Simulation summary

1T-Se2Ti was studied in r²SCAN+rVV10, where its density of states at the Fermi level equals 0.18 per eV per atom. ErCu(TeO3)2Cl in P21/c was studied in r²SCAN+U, where its avg. Bader charge (Er) equals 2.30 e, its avg. Bader charge (Cu) equals 1.23 e, its avg. Bader charge (Te) equals 2.37 e, its avg. Bader charge (Cl) equals -0.74 e and its avg. Bader charge (O) equals -1.25 e. Within r2SCAN, ScPd4Sn in C2/m (remark: metallic, and in good metals electrons carry most of the heat) is found to have a Pugh ratio (K/G) of 5.90, a compressional wave velocity of 4.18 km/s, a shear sound velocity of 1.55 km/s, a v_m of 1.76 km/s, a Debye characteristic temperature of 206 K and a theoretical minimum κ_L of 0.63 W m-1 K-1. Within r²SCAN+rVV10, AuCa6Sb2 in P-62m is found to have a real part of the dielectric constant at a wavelength of 633 nm of -0.73 and an ε_2 at 633 nm of 9.5. AsPTiZr in P-6m2 was studied in r2SCAN, where its Zr 4d partial density of states at the Fermi level per eV per Zr atom equals 0.46, its Ti 3d partial density of states at the Fermi level per eV per Ti atom equals 0.74, its As 4s partial density of states at the Fermi level per eV per As atom equals 0.004, its As 4p partial density of states at the Fermi level per eV per As atom equals 0.042 and its P 3p partial density of states at the Fermi level per eV per P atom equals 0.029. Within r²SCAN+rVV10, CrTa2Te6 in P-1 is found to have a Ta–Te nearest-neighbor distance of 2.69 Å and a Cr–Te nearest-neighbor distance of 2.70 Å. C14H20BClFeOSn in P-1 was studied in HSE06, where its theoretical minimum direct energy gap equals 4.51 eV, its theoretical E_g^SOC equals 4.46 eV and its theoretical direct gap E_g,dir with spin-orbit coupling included equals 4.47 eV. Within r²SCAN+rVV10, C9H12N2O3 in P-1 is found to have an avg. Bader charge (C) of 0.60 e, an avg. Bader charge (H) of 0.06 e, an avg. Bader charge (O) of -1.19 e and an avg. Bader charge (N) of -1.28 e. Within r2SCAN, MgZr5Rh6 in Immm is found to have an enthalpy of formation of -0.81 eV/atom. HgSiF6 in R-3 was studied in HSE06, where its theoretical band gap equals 5.25 eV. Within r²SCAN+U+rVV10, FeGaCl6 in Cm is found to have an enthalpy of formation of -1.11 eV/atom. Within r2SCAN, Al2FeSe4 in I-4 is found to have a ΔE to next VB (same spin) of 0.87 eV.